Simulation summary

We ran r²SCAN on AgAuF$_6$ in R-3 and found that its nearest-neighbour bond length d(Au–F) is 1.96 Å and its nearest-neighbour bond length d(Ag–F) is 2.22 Å.

When MnBr$_2$·2H$_2$O in C2/m is calculated with r2SCAN+U+rVV10, the nearest-neighbour bond length d(O–H) is 0.97 Å, the nearest-neighbour bond length d(Mn–O) is 2.12 Å and the nearest-neighbour bond length d(H–Br) is 2.37 Å.

We ran r²SCAN on BaAl$_2$SiS$_6$ in P1 and found that its nearest-neighbour bond length d(Si–S) is 2.12 Å, its nearest-neighbour bond length d(Al–S) is 2.22 Å and its nearest-neighbour bond length d(Ba–S) is 3.43 Å.

When Sr$_2$TaO$_3$N in Immm is calculated with r²SCAN, the nearest-neighbour bond length d(Ta–O) is 2.00 Å, the nearest-neighbour bond length d(Ta–N) is 2.03 Å and the nearest-neighbour bond length d(Sr–O) is 2.46 Å.

We ran r2SCAN+U on tetragonal PbVO$_3$ and found that its nearest-neighbour bond length d(V–O) is 1.65 Å and its nearest-neighbour bond length d(Pb–O) is 2.39 Å.

When Hf2SnC MAX phase in P63/mmc is calculated with r²SCAN, the nearest-neighbour bond length d(Hf–C) is 2.28 Å and the nearest-neighbour bond length d(Hf–Sn) is 3.06 Å.

We ran r²SCAN on ullmannite-type PdSbTe and found that its nearest-neighbour bond length d(Pd–Sb) is 2.71 Å and its nearest-neighbour bond length d(Pd–Te) is 2.77 Å.

When Zr$_6$RuTe$_2$ in P-62m is calculated with r²SCAN, the nearest-neighbour bond length d(Zr–Ru) is 2.66 Å and the nearest-neighbour bond length d(Zr–Te) is 3.00 Å.